Computed values

Calculations on tetragonal Mn2IrAl (I-4m2, tetragonal) with r2SCAN yield a magnetic moment per atom of 0.01 μB per atom.